{"compound": "the second transition state in the aqueous cleavage of the Sc-N bond of Sc(OH)F(H2O)-NHSc(OH)2(H2O) (a cluster model of ScN) by F⁻", "system": "3 further explicit waters, etchant at 1 mol/L, a path on which the metal first binds the new group; at this point: Sc-N breaks and H transfer", "method": "B3LYP-D4/C-PCM", "length of the Sc–N bond to the leaving group [Å]": 2.805, "absolute value of the imaginary frequency [1/cm]": 134}
{"compound": "the aqueous cleavage of the Si-N bond of Si(OSiH3)2(NH2)-NHSiH3 (a cluster model of silicon oxynitride) by HF2⁻ with NH4⁺", "system": "3 further explicit waters, etchant at 1 mol/L, its parts already together, associative path", "method": "ωB97M-V/SMD//B3LYP-D4", "remark": "this method missed its lab check", "electronic energy of INT3 (adduct) relative to the separated reactants [kJ mol⁻¹]": -120.6, "ΔEel(separated reactants → TS4, Si–N scission) [kJ mol⁻¹]": -87.0, "electronic energy ΔE of the product complex referenced to the free reactants [kJ mol⁻¹]": -127.2}
{"compound": "bilayer of GaSe-type GaInS2 (S-In-Ga-S from the bottom) on PtSe2 in AbC BccB stacking", "system": "sites lettered from the bottom, anions in capitals, strained to a common lattice", "method": "HSE06-D3(BJ) on r²SCAN+rVV10 geometries", "remark": "not checked against measurements", "out-of-plane potential difference (top minus bottom, in vacuum) [mV]": 448.4}
{"compound": "amorphous In-Ga-Zn oxide (In:Ga:Zn = 1:3:6)", "system": "O atom (bonded to 1 Ga and 3 Zn; 2.76 Å from the defect) at an O vacancy holding one H (charge -1; as H on metal; the missing O was bonded to 1 In, 1 Ga and 2 Zn; nearest metals Zn at 1.6 Å, Zn at 1.8 Å, Ga at 2.2 Å, In at 2.3 Å and Zn at 2.6 Å)", "method": "LAK on r²SCAN geometries", "remark": "such values missed their lab check; a learned potential made the glass; it may ionize in a larger cell; metals trap two of the electrons, and in HSE06 such forms are almost never as stable as charge +1", "¹⁷O quadrupole coupling C_Q (eQV_zz/h) [MHz]": -3.08}
{"compound": "B4 OZn", "system": "Na-Li pair (Na(Zn)–Liᵢ), charge 0, atom: O with 1 Li at 1.87 Å, 3 Zn at 1.97 to 1.99 Å and 1 Na at 2.25 Å, 1.9 Å from the defect", "method": "PBEsol ΔSCF on r²SCAN geometries", "remark": "such values missed their lab check", "ΔEB(O 1s) relative to the perfect crystal [eV]": -0.28}
{"compound": "ferroelectric o-phase (Pca21) HfO₂ (111) layer between two grounded Re (0001) contacts", "system": "6 cation planes thick, hcp Re strained to fit the film, abrupt single-domain model, polarization counted from cubic fluorite, at the interface that the polarization points away from", "method": "r²SCAN+rVV10", "remark": "not checked against measurements", "number of contacts per unit area between film O and electrode Re atoms [per nm²]": 11.1, "length of the shortest contact between oxygen in the film and rhenium in the electrode [Å]": 2.03, "average O–Re contact length (O in the film, Re in the electrode) [Å]": 2.28, "number of contacts per unit area between film Hf and electrode Re atoms [per nm²]": 31.2, "length of the shortest contact between hafnium in the film and rhenium in the electrode [Å]": 3.07, "average Hf–Re contact length (Hf in the film, Re in the electrode) [Å]": 3.46}
{"compound": "gas-phase ligand-exchange intermediate for WCl₆ + Al(N(CH₃)₂)3 → W(N(CH₃)₂)Cl₅ + Al(N(CH₃)₂)2Cl", "system": "singlet, with both the old and the new bonds", "method": "PW6B95-D3(BJ)//ωB97X-D3(BJ)", "remark": "not checked against measurements; a run didn't converge", "enthalpy minus the summed enthalpies of the isolated reactants, all at 298 K [kJ mol⁻¹]": -55.8}
{"compound": "reaction ZrBr4(g) + 13/6 [AlCl3]2(g) + 13/2 H2(g) → ZrAl3(s) + 4/3 AlBr3(g) + 13 HCl(g)", "method": "optB88-vdW//rev-vdW-DF2", "remark": "this method missed its lab check, putting depositions too far uphill", "ΔEel for the reaction [eV]": 16.54, "reaction Gibbs energy at 200 °C with all gaseous species at partial pressures of 1 bar [eV]": 13.19, "reaction Gibbs energy at 300 °C with all gaseous species at partial pressures of 1 bar [eV]": 12.50, "reaction Gibbs energy at 400 °C with all gaseous species at partial pressures of 1 bar [eV]": 11.83}
{"compound": "(Al, Ta):ZrO₂, antipolar orthorhombic Pbca, Al/(all cations) = 6.25%, Ta/(all cations) = 6.25%", "system": "clamped to the polar phase's (001) plane at 0% biaxial strain, in its own lowest orientation, one quasi-random Zr28Al2Ta2O64 cell", "method": "r²SCAN+rVV10", "remark": "not checked against measurements", "energy relative to the polar o-phase (Pca2_1) film [meV per formula unit]": 14.8}
{"compound": "reaction of RhHCl₂ with H₂ to form RhH₂Cl and HCl in the gas phase", "method": "ωB97X-D3(BJ)", "ΔrS(298 K, 1 bar) [J/(mol K)]": 10.0, "zero-point energy difference (products minus reactants) [kJ mol⁻¹]": 10.1}
{"compound": "pristine p(2×2)-reconstructed Si(100) with buckled dimers", "system": "C atom (bonded to N and 3 C) of intact adsorbed Ta(NtBu)(NEt2)3, coverage 0.42 per nm²", "method": "r²SCAN ΔSCF on r²SCAN+rVV10 geometries", "remark": "its lab check passed, but had no case like this; at best metastable, as a reacted form is lower", "C 1s BE (vs. E_vac of the adsorbate-free surface, one-point calibration to experiment) [eV]": 291.29}
{"compound": "w-AlN", "system": "Ge-Si pair (Ge(Al)–Si(Al)), charge -1, spin 1/2, about Cs symmetry, nucleus: Al with 4 N at 1.83 to 1.95 Å, 3.24 Å from the atom with the most spin, mean of 2 alike", "method": "hybrid DFT (HSE06)", "remark": "this charge is never the stable one; the isotropic part lacks core polarization", "isotropic component of the aluminum-27 hyperfine interaction [MHz]": 8.77, "²⁷Al dipolar hyperfine coupling b (A∥ = a_iso + 2b) [MHz]": 0.69}
{"compound": "Ir(111) (clean)", "system": "band of the symmetric Mo-F stretch of F bonded to Ir and Mo (mixed with the skeletal bend at Mo bonded to five F and Ir; the higher in wavenumber of 2 such; one mode per cell) at the reacting site after the step MoF6 → MoF5* + F*, 1.0 nm² cell", "method": "r²SCAN+rVV10", "remark": "such values missed their lab check in r2SCAN+rVV10; the product may have lower forms", "harm. freq. [1/cm]": 357}
{"compound": "alpha-Al2O3", "space_group": "R-3c", "system": "vanadium (V, which isn't a vacancy) on Al's site, net spin 2 μB at charge 0 and 3 μB at charge -1", "method": "hybrid DFT (HSE06)", "offset ΔQ of the potential energy curve minima for charge states 0 and -1 [amu^½ Å]": 0.97, "maximum ionic displacement between the 0 and -1 charge states [Å]": 0.08}
{"compound": "In-Ga-Zn oxide (amorphous, 2:3:1 metal atomic ratio)", "system": "O atom (neighbours Zn at 2.03 Å (which has 5 O), In at 2.11 Å (6 O), In at 2.12 Å (5 O), In at 2.34 Å (6 O)), defect-free, quenched sample 7, 1 eV broadening, energy scale calibrated to ZnO's measured peak", "method": "LAK with a full core hole on r²SCAN geometries", "remark": "not checked against measurements; a learned potential made the glass", "O K-edge σ_abs at peak 1 of 3 [Mb]": 1.06, "maximum cross-section σ_max of O K-edge absorption peak 2 of 3 [Mb]": 0.86, "peak absorption cross section σ_peak at the oxygen K edge (3rd peak out of 3) [Mb]": 0.32}
{"compound": "product complex of the gas-phase protolysis MnCp2 + PH3 → Mn(PH2)Cp + CpH", "system": "sextet", "method": "ωB97X-D3(BJ)", "Mn–C distance (bond broken in the reaction) [Å]": 2.75, "Mayer bond index of the Mn-C bond that the reaction cleaves": 0.33, "H–P distance (bond broken in the reaction) [Å]": 2.64, "Mayer bond index of the H-P bond that the reaction cleaves": 0.02, "r_Mn–P (bond formed during the reaction) [Å]": 2.42, "Mayer bond order (MBO) of the Mn–P bond created during the reaction": 0.93}
{"compound": "Si₂Ti", "space_group": "Fddd", "system": "substrate-free layer, 0.87 nm thick, parallel to the (111) plane, with a the shortest axis and c the longest, 14 atomic layers, both faces Si-terminated and cut 0.28 Å above the next Si layer, with 4.4 Cl atoms/nm² adsorbed in an ordered layer on the top face", "method": "PBEsol on rescaled r²SCAN geometries", "remark": "not checked against measurements; for the clean film: partly reconstructed from the ideal cut", "surface binding energy per adsorbed Cl atom with respect to ½ Cl₂ (negative if favourable, not ZPE-corrected) [eV]": -1.96}
{"compound": "BAs (F-43m) with C on 1.56% of the As sites (5.7×10²⁰ cm⁻³)", "system": "periodic array of neutral dopants, at the undoped r2SCAN lattice, no spin-orbit coupling", "method": "TASK on r²SCAN geometries", "remark": "not checked against measurements", "E_VBM − EF of the pure host at equal hole concentration with a homogeneous compensating background charge [eV]": 0.285}
{"compound": "In-Ga-Zn oxide (amorphous, 4:1:1 metal atomic ratio)", "system": "O atom (bonded to 3 In; 2.29 Å from the defect) at interstitial H (charge -1; as a hydroxyl; nearest metals Zn at 2.4 Å, In at 2.6 Å, In at 2.7 Å, In at 3.0 Å and In at 3.3 Å)", "method": "HSE06 on r²SCAN geometries", "remark": "such values missed their lab check; a learned potential made the glass; metals trap two of the electrons, and in HSE06 such forms are almost never as stable as charge +1; includes a lasting rearrangement of the glass", "¹⁷O quadrupole coupling C_Q (eQV_zz/h) [MHz]": 5.44}
{"compound": "adsorbed NH₂ on Ru(0001) with preadsorbed F at 11.8 atoms/nm²", "system": "1.02 nm² cell", "method": "rev-vdW-DF2", "nearest-neighbour N_ads–Ru_surf distance [Å]": 2.05, "max. N-H bond length (adsorbate) [Å]": 1.04}
{"compound": "first transition state in the aqueous cleavage of the Si-C bond of SiF3-C2H5 (a cluster model of a low-k film, as made or after a plasma) by acid hydrolysis with H3O⁺", "system": "3 further explicit waters, etchant at 1 mol/L, associative path; at this point: Si-O forms", "method": "B3LYP-D4/C-PCM", "length of the Si–C bond to the leaving group [Å]": 1.849, "absolute value of the imaginary frequency [1/cm]": 132, "r(Si–O, forming) [Å]": 2.249, "angle between the incoming and leaving groups at the reaction center [degrees]": 84}
{"compound": "HfO₄Si", "space_group": "I4₁/amd", "system": "P-vacancy pair (P(Si)–V(Si)), charge 0, spin 1/2, about C1 symmetry, nucleus: O with 1 O at 1.31 Å and 2 Hf at 2.18 to 2.29 Å, 1.31 Å from the atom with the most spin", "method": "r²SCAN on HSE06 geometries", "eQV_zz/h at the ¹⁷O nucleus [MHz]": -13.9, "∫(ρ↑ − ρ↓) dV over the atom's Voronoi cell [electrons]": 0.267}
{"compound": "a shorted capacitor of wurtzite Al0.67Sc0.33N (0001) between Pt(111) electrodes", "system": "8 cation planes thick, ordered alloy with zigzag chains of the rarer cation, fcc Pt strained to fit the film, abrupt single-domain model, polarized from bottom to top, with one N vacancy in the layer of cation plane 5 from the bottom, one per 55 Å², neutral cell, planes counted from the interface that the polarization points away from", "method": "r²SCAN+rVV10", "remark": "not checked against measurements", "mean cation Bader charge q_Bader in cation plane 7 [e]": 2.22, "mean cation Bader charge q_Bader in cation plane 8 [e]": 2.18}
{"compound": "cubic InP", "space_group": "F4̄3m", "system": "O-Si pair (O(P)–Si(In)), charge +2, Cs symmetry, local vibrational mode: the 2nd highest of 7 found about its light atoms, an asymmetric P-Si-P stretch", "method": "DFT (r2SCAN)", "remark": "the defect has a further local mode, which wasn't calculated", "harm. freq. [1/cm]": 423, "harmonic mode frequency ω (64-site supercell, Brillouin zone sampled at one point) [1/cm]": 426, "harmonic LVM frequency with the defect's ¹⁶O replaced by ¹⁸O [1/cm]": 422, "harmonic vibrational frequency with silicon-30 substituted for the defect's silicon-28 atom [1/cm]": 414}
{"compound": "zinc-blende GaSb", "space_group": "F-43m", "system": "Pt on Ga's site", "method": "r²SCAN+rVV10 with HSE06 band edges", "remark": "an unsure finite-size correction; spin-orbit coupling matters here, and is left out; less sure for a partly filled d or f shell", "acceptor ionization energy (1-/0) [eV]": 0.23, "charge-state transition level (1-/0) under the CBM [eV]": 0.65}
{"compound": "ordered Hf₀.₅Zr₀.₅O₂", "space_group": "Pc", "system": "Ga-W pair (Ga(Hf)–W(Hf)), polar orthorhombic phase, Hf and Zr in alternate (001) planes, charge 0, spin 1/2, about C1 symmetry, nucleus: O with 1 Ga at 2.07 Å, 2 Zr at 2.17 to 2.32 Å and 1 W at 2.21 Å, 2.21 Å from the atom with the most spin", "method": "PBEsol on HSE06 geometries", "¹⁷O hyperfine coupling (Axx + Ayy + Azz)/3 [MHz]": -0.33, "¹⁷O anisotropic hfi parameter (A∥ − a)/2 [MHz]": -4.08, "eQV_zz/h at the ¹⁷O nucleus [MHz]": -1.91, "∫(ρ↑ − ρ↓) dV over the atom's Voronoi cell [electrons]": 0.032}
{"compound": "perovskite SrTiO3 with 2 Ca for Sr and 2 Zr for Ti in 8 formula units", "system": "one quasi-random cell, stress-free, space group P1, pseudocubic axes a ≤ b ≤ c", "method": "DFT (PBEsol)", "remark": "not checked against measurements", "unit cell parameter a [Å]": 3.914, "lattice parameter b [Å]": 3.914, "c-axis lattice constant [Å]": 3.966, "volume per formula unit [Å³]": 60.75}
{"compound": "Mo(110)/m-HfO₂(010)/Mo(110) MIM structure with 5.6 added oxygen atoms per nm²", "system": "O atom (bonded to 1 Hf at 1.97 Å and 2 Mo at 1.98 to 2.08 Å; 3.0 Å from the defect's centre; 1.3 Å outside the electrode's outer plane) at interstitial O (3.8 Å into the monoclinic HfO2(010) from the electrode's outer plane) in a stack", "method": "PBEsol ΔSCF on r²SCAN geometries", "remark": "atoms' shifts narrowly missed their lab check; one small model of the interface; includes a wider rearrangement of the stack; atoms move off their sites", "change in the same atom's O 1s binding energy on introducing the defect [eV]": -0.25, "O 1s core-level shift in the initial-state approximation, with respect to the same atom in the absence of the defect [eV]": 0.42, "core-hole screening contribution to the O 1s shift with respect to the same atom in the absence of the defect [eV]": -0.67}
{"compound": "the reactant complex of the gas-phase protolysis W(OH)Cl5 + H2O → W(OH)2Cl4 + HCl", "system": "singlet", "method": "ωB97M-V//ωB97X-D3(BJ)", "remark": "not checked against measurements", "enthalpy minus the summed enthalpies of the isolated reactants, all at 298 K [kJ mol⁻¹]": -53.7}
{"compound": "carbon at an interstitial site near the interface of nitrided SiO₂ with the polar basal faces of 4H-SiC", "system": "1.8 Å into the amorphous SiO2 from interface 1, the Si face, (0001), of 4H-SiC against nitrided SiO2, bonded to 1 C + 1 H at charge +2, bonded to 1 C + 2 Si at charge -2, Fermi level at the VBM of 4H-SiC, against graphite", "method": "HISS", "remark": "one site in one model; its rebonding leaves an atom further out short of a bond; the defect moves or rebonds away from this site; not converged with the cell's size; not checked against measurements", "formation energy of the +2 charge state [eV]": -1.58}
{"compound": "aqueous [Pt(C₃H₃O₄)(H₂O)₃]⁺ ion", "system": "square planar, singlet, ligand bound by 1 carboxyl O, protonated at carboxyl O; ligand, in any protonation state: malonate", "method": "B3LYP-D4/C-PCM with no outer waters", "platinum–carboxyl oxygen bond length [Å]": 2.004, "minimum Pt–O(H2O) bond distance [Å]": 2.035, "longest Pt–water bond distance [Å]": 2.066}
{"compound": "GaN(0001) with every top Ga atom capped, three in four by OH and one in four by H₂O", "system": "reaction O-H* + Si2Cl6 → O-Si(SiCl3)Cl2* + HCl (first ligand exchange; SiCl3 = trichlorosilyl), 1.05 nm² cell", "method": "r²SCAN+rVV10", "remark": "this method missed its lab check on barriers; a more strongly bound state lies off this path; other bonds change too; the polar slab has an unscreened field", "energy barrier measured from the adsorbed state [eV]": 0.70}